Simulation summary

At the r²SCAN level, Cu2 Ga1 In1 O4 (space group R-3m, rhombohedral) (2:2 superlattice) shows an average electron effective mass of 0.52 m_0.
At the LDA level, MoWIrCo (space group P4/mmm) (2 + 2 superlattice) (remark: doubtful: it includes the strain energy of another functional's geometry) shows an enthalpy of formation of -0.1 eV per atom.